Calculated properties

Compound  Symmetry  System  Functional  Remark  Result
cubic RhIn₂(1 1 1)  Fm3̄m  7.2 Å thick film  PBEsol+DMFT  -  largest paramagnetic-state d-shell local moment at long times 0.048 Bohr magnetons; largest instantaneous d-shell moment m_inst 1.113 Bohr magnetons; QP mass enhancement 1.046
rhombohedral LiLa₂FeO₆  R3̄  -  PBEsol+DMFT  not the ground state  largest paramagnetic-state d-shell local moment at long times 2.842 Bohr magnetons; largest instantaneous d-shell moment m_inst 3.110 Bohr magnetons
orthorhombic molybdenum diphosphide  Cmc2₁  Br_P (4-fold site), 1/24 substitution  PBEsol+DMFT  -  largest paramagnetic-state d-shell local moment at long times 0.089 Bohr magnetons; largest instantaneous d-shell moment m_inst 1.718 Bohr magnetons
triclinic MnCr₂Se₄  P1̄  neutral V_Mn, 28 atoms/cell  PBEsol+DMFT  -  largest paramagnetic-state d-shell local moment at long times 4.443 Bohr magnetons; largest instantaneous d-shell moment m_inst 4.515 Bohr magnetons
L12 CrPt₃  Pm3̄m  Pd_Cr, 12.5% Pd doping  PBEsol+DMFT  -  largest paramagnetic-state d-shell local moment at long times 3.612 Bohr magnetons; largest instantaneous d-shell moment m_inst 3.836 Bohr magnetons
rhombohedral Ni₃O₈  R3̄  S_O (4-fold site), 1/24 substitution  PBEsol+DMFT  not the ground state  largest paramagnetic-state d-shell local moment at long times 1.648 Bohr magnetons; largest instantaneous d-shell moment m_inst 1.784 Bohr magnetons
α-TeVO₄(0 0 1)  -  6.0 Å thick film  PBEsol+DMFT  -  largest paramagnetic-state d-shell local moment at long times 1.020 Bohr magnetons; largest instantaneous d-shell moment m_inst 1.618 Bohr magnetons
orthorhombic ordered NbAs₀.₃₇₅P₀.₆₂₅  Pmm2  Ta_Nb (site 8 of 8), 12.5% Ta doping  PBEsol+DMFT  -  largest paramagnetic-state d-shell local moment at long times 0.071 Bohr magnetons; largest instantaneous d-shell moment m_inst 1.724 Bohr magnetons
Ta3Nb4CN6  I4mm  -  PBEsol+DMFT  -  largest paramagnetic-state d-shell local moment at long times 0.107 Bohr magnetons; largest instantaneous d-shell moment m_inst 1.593 Bohr magnetons
cubic Ba₃Fe₂O₅Br₂  I2₁3  N_O (4-fold site), 1/10 substitution  PBEsol+DMFT  not the ground state  largest paramagnetic-state d-shell local moment at long times 4.645 Bohr magnetons; largest instantaneous d-shell moment m_inst 4.678 Bohr magnetons
Co2FeAl  Fm-3m  W substituting for Co, 1 in 16  PBEsol+DMFT  -  largest paramagnetic-state d-shell local moment at long times 2.522 Bohr magnetons; largest instantaneous d-shell moment m_inst 2.745 Bohr magnetons
cubic Cr₄CoGaS₈  F4̄3m  -  PBEsol+DMFT  -  largest paramagnetic-state d-shell local moment at long times 3.207 Bohr magnetons; largest instantaneous d-shell moment m_inst 3.418 Bohr magnetons
tetragonal Fe₂PdNi₂  P4/mbm  -  PBEsol+DMFT  -  largest paramagnetic-state d-shell local moment at long times 2.492 Bohr magnetons; largest instantaneous d-shell moment m_inst 2.727 Bohr magnetons
hexagonal La₃CoAl₃Si₂(101̄0)  P6̄2m  6.1 Å thick film  PBEsol+DMFT  -  largest paramagnetic-state d-shell local moment at long times 0.338 Bohr magnetons; largest instantaneous d-shell moment m_inst 1.469 Bohr magnetons; QP mass enhancement 1.214
LaPdGaAl₂  -  (100) surface slab, approximately 9 Å in thickness, {100}-oriented with respect to the parent tetragonal axes  PBEsol+DMFT  -  largest paramagnetic-state d-shell local moment at long times 0.000 Bohr magnetons; largest instantaneous d-shell moment m_inst 0.698 Bohr magnetons; QP mass enhancement 1.002
orthorhombic FeCo₃B₄  Cmc2₁  -  PBEsol+DMFT  -  largest paramagnetic-state d-shell local moment at long times 0.434 Bohr magnetons; largest instantaneous d-shell moment m_inst 1.727 Bohr magnetons; QP mass enhancement 1.421
rhombohedral CrMoF₆  R3̄  Bi_Mo, 1/4 substitution  PBEsol+DMFT  -  largest paramagnetic-state d-shell local moment at long times 2.936 Bohr magnetons; largest instantaneous d-shell moment m_inst 3.011 Bohr magnetons
tetragonal CuCoAs  P4/nmm  neutral V_As, 24 atoms/cell  PBEsol+DMFT  -  largest paramagnetic-state d-shell local moment at long times 0.159 Bohr magnetons; largest instantaneous d-shell moment m_inst 1.405 Bohr magnetons
trigonal ScNi₂P₂  P3̄m1  -  PBEsol+DMFT  -  largest paramagnetic-state d-shell local moment at long times 0.086 Bohr magnetons; largest instantaneous d-shell moment m_inst 1.020 Bohr magnetons
cubic TiIrCo₄  F4̄3m  Cu_Co, 1/16 substitution  PBEsol+DMFT  -  largest paramagnetic-state d-shell local moment at long times 0.685 Bohr magnetons; largest instantaneous d-shell moment m_inst 1.605 Bohr magnetons
orthorhombic TaNbMnB₄  Imm2  -  PBEsol+DMFT  -  largest paramagnetic-state d-shell local moment at long times 1.863 Bohr magnetons; largest instantaneous d-shell moment m_inst 2.505 Bohr magnetons
Y2Ni3ZnGa4  P-4m2  -  PBEsol+DMFT  -  largest paramagnetic-state d-shell local moment at long times 0.106 Bohr magnetons; largest instantaneous d-shell moment m_inst 1.013 Bohr magnetons
monoclinic Ag₃Ni₃TeO₈  C2/m  neutral V_O (next to 2 Ni and 1 Te), 30 atoms/cell  PBEsol+DMFT  -  largest paramagnetic-state d-shell local moment at long times 1.847 Bohr magnetons; largest instantaneous d-shell moment m_inst 1.892 Bohr magnetons
tetragonal VSn₂  I4/mcm  -  PBEsol+DMFT  -  largest paramagnetic-state d-shell local moment at long times 0.620 Bohr magnetons; largest instantaneous d-shell moment m_inst 2.009 Bohr magnetons; QP mass enhancement 1.558
trigonal Ba₃Ta₂TiO₉  P3̄m1  -  PBEsol+DMFT  -  largest paramagnetic-state d-shell local moment at long times 0.406 Bohr magnetons; largest instantaneous d-shell moment m_inst 1.374 Bohr magnetons; QP mass enhancement 1.367
tetragonal NbZn₂Ga  P4/mmm  -  PBEsol+DMFT  -  largest paramagnetic-state d-shell local moment at long times 0.063 Bohr magnetons; largest instantaneous d-shell moment m_inst 1.726 Bohr magnetons
tetragonal Fe₅Si₂Ge  I4/mmm  -  PBEsol+DMFT  -  largest paramagnetic-state d-shell local moment at long times 2.242 Bohr magnetons; largest instantaneous d-shell moment m_inst 2.524 Bohr magnetons
rhombohedral BiFeO3  R3c  Pd substituting for Fe, 1 in 6  PBEsol+DMFT  -  largest paramagnetic-state d-shell local moment at long times 4.685 Bohr magnetons; largest instantaneous d-shell moment m_inst 4.714 Bohr magnetons
orthorhombic ZnVO₃  Pnma  -  PBEsol+DMFT  -  largest paramagnetic-state d-shell local moment at long times 0.849 Bohr magnetons; largest instantaneous d-shell moment m_inst 1.567 Bohr magnetons; QP mass enhancement 3.425
orthorhombic Cr₃GaC  Cmcm  -  PBEsol+DMFT  -  largest paramagnetic-state d-shell local moment at long times 0.441 Bohr magnetons; largest instantaneous d-shell moment m_inst 2.040 Bohr magnetons
monoclinic Fe₂InGa₃Se₈  C2  -  PBEsol+DMFT  -  largest paramagnetic-state d-shell local moment at long times 3.291 Bohr magnetons; largest instantaneous d-shell moment m_inst 3.368 Bohr magnetons
tetragonal Heusler FeRh₂Sn  -  -  PBEsol+DMFT  -  largest paramagnetic-state d-shell local moment at long times 2.858 Bohr magnetons; largest instantaneous d-shell moment m_inst 2.988 Bohr magnetons